Simulation summary

Sc<sub>4</sub>PdCu<sub>2</sub>Ga [R-3m]; DFT-r2SCAN; d<sub>NN</sub>(Sc–Cu) 2.81 Å; d<sub>NN</sub>(Sc–Pd) 2.81 Å; d<sub>NN</sub>(Sc–Ga) 2.85 Å